{"compound": "AgAuNi10", "space_group": "#12", "method": "vdW-DF-cx", "density of states within about 0.4 eV of the Fermi level [states/eV per atom]": 1.545, "spin polarisation near the Fermi level [%]": -57.11, "largest spin moment on one atom [μB]": 0.552}